First-principles data

- GdBiSO2 (space group Cm): r²SCAN (remark: doubtful: it includes the strain energy of another functional's geometry) formation energy referenced to the Cm phases of GdBiO3 and GdBiS3 127.8 meV/atom